MoCrC2 (space group P-3m1), (10-10) surface, 7.3 Å film
functional: rev-vdW-DF2
remark: doubtful: it includes the strain energy of another functional's geometry
E_surf: 2.6 J m-2

ordered Ge0.75Si0.25(11-20) surface (space group #156), H-passivated thin film, t = 8.0 Å
functional: PET-OMAD-S (machine-learned potential)
E_surf with the bulk solid and H2 molecules as reference states: 0.273 J m-2

AuGaTe2(11-20) surface (space group #156), t_film = 6.6 Å
functional: LDA
electron affinity: 4.9 eV

ScIn2GaO6 (space group #146)
functional: GGA-PBE
C44: 62.19 GPa
highest phonon frequency at q = 0 for the cell used in the calculation: 596.9 cm⁻¹
E_mix (ref. ScIn3O6 and ScGa3O6, both R3): 16.20 meV atom⁻¹
isotropic Poisson ratio (VRH): 0.323
speed of sound (longitudinal, polycrystalline): 6.470 km s⁻¹
transverse sound velocity vt of the polycrystalline aggregate: 3.311 km s⁻¹